| Formula | Case | Method | Remark | Result |
|---|---|---|---|---|
| (0001) face of alpha-phase Al2O3, hydroxylated to 5.1 terminally bound and 5.1 bridge-bonded OH per nm² | N atom (in C4H13N2Si; bonded to 2 C and Si; accepting an H bond from O) of the adsorbed product of the step O-H* + SiH(NMe2)3 → O-SiH(NMe2)2* + HNMe2, adsorbed at a surface density of 0.73 × 10¹⁴ per cm² | PBEsol ΔSCF on r2SCAN+rVV10 geometries | its lab check passed, but had no case like this; the product may have lower forms | BE(N 1s) relative to E_vac of the surface prior to adsorption (single-line experimental calibration) 404.04 eV |
| pristine tungsten (110) substrate | N atom (bonded to 2 C and Hf, and to W of the surface) of intact adsorbed HfCp(NMe2)3, adsorbed at a surface density of 0.88 × 10¹⁴ per cm² | r2SCAN ΔSCF on r2SCAN+rVV10 geometries | its lab check passed, but had no case like this; partly dissociated, with a bond stretched by over 18% | N 1s BE (vs. EF, one-point calibration to experiment) 398.47 eV |